When hexagonal W$_3$GaC$_2$ (P6$_3$/mmc, no. 194) is calculated with SevenNet-0 (machine-learned potential) (remark: doubtful: it relaxed to a cell whose proportions differ from the given one's by over 8%), the lowest Γ-point phonon frequency excluding acoustic modes (imaginary reported as negative) is 22.85 cm^-1.
We ran MACE-MPA-0 (machine-learned potential) on orthorhombic Ca$_4$AgTiN$_2$ (Amm2, no. 38) and found that its lowest Γ-point phonon frequency excluding acoustic modes (imaginary reported as negative) is -33.63 cm^-1.
When Co2Ni2AlSn (Pmc21) is calculated with PET-OMat-S (machine-learned potential), the lowest Γ-point phonon frequency excluding acoustic modes (imaginary reported as negative) is 75.51 cm^-1.
We ran PET-OMat-S (machine-learned potential) on trigonal GaAl$_5$P$_5$N (P3m1, no. 156) and found that its lowest Γ-point phonon frequency excluding acoustic modes (imaginary reported as negative) is 57.86 cm^-1.